{"formula": "CsNpF₈", "sg": "P4/nmm, tetragonal", "xc": "r2SCAN", "electron DOS mass mde [m₀]": 44, "effective DOS Nc (T = 300 K) [cm⁻³]": 7.4e+21, "CB1–CB2 separation [eV]": 0.00, "hole effective mass [m₀]": 21, "DOS effective mass m*_DOS (holes) [m₀]": 26, "valence band effective density of states Nv at 300 K [cm⁻³]": 3.3e+21}
{"formula": "Fe₆IrGe", "sg": "R3̄m, rhombohedral", "xc": "r2SCAN", "bulk resistivity times mean free path along the axis where the product is largest [×10⁻¹⁶ Ω m²]": 13.4, "spin polarization of the current [%]": 76}